Within r2SCAN, Ba2CaB2O6 (space group C2/m, #12) is found to have a K/G of 2.28, a longitudinal wave speed c_L of 5.39 km s⁻¹, a shear sound velocity of 2.83 km s⁻¹, a mean sound speed of 3.17 km s⁻¹, a T_Debye of 393 K and a glass limit of κ_lat of 1.1 W/m-K.